Simulation summary

## α-Al2O3 (R-3c), Ge on Al's site, charge -2, spin 1/2, about C3 symmetry, nucleus: Al with 6 O at 1.78 to 2.00 Å, 4.04 Å from the atom with the most spin, mean of 3 alike
r2SCAN on HSE06 geometries results
remark: this charge is never the stable one
quadrupole coupling eQVzz/h of ²⁷Al: -6.23 MHz
net spin on the atom (in its Voronoi cell): 0.001 electrons